LDA on r²SCAN+rVV10 geometries predicts that a polar o-phase (Pca21) Hf$_{0.5}$Zr$_{0.5}$O$_2$ (010) film with 6 layers of metal ions and vacuum on both sides (polar axis: c, ordering: alternate Hf and Zr planes, adsorbate loading per face: 4 H$_2$O per 27 Å²) (remark: not checked against measurements) has a ΔE vs. bulk m-phase (P21/c) and free H$_2$O at 0 K of -447.3 meV per cation and a ΔE$_{bulk}$ of the parent phase relative to the m-phase (P21/c) of 43.3 meV per cation. PBEsol on r²SCAN+rVV10 geometries predicts that a polar o-phase (Pca21) HfO$_2$ (010) film with 6 layers of metal ions and vacuum on both sides (polar axis along c, 2 H$_2$O adsorbed on each surface per 26 Å² cell) (remark: not checked against measurements) has a ΔE vs. bulk m-phase (P21/c) and free H$_2$O at 0 K of 5.7 meV per cation and a ΔE$_{bulk}$ of the parent phase relative to the m-phase (P21/c) of 60.0 meV per cation.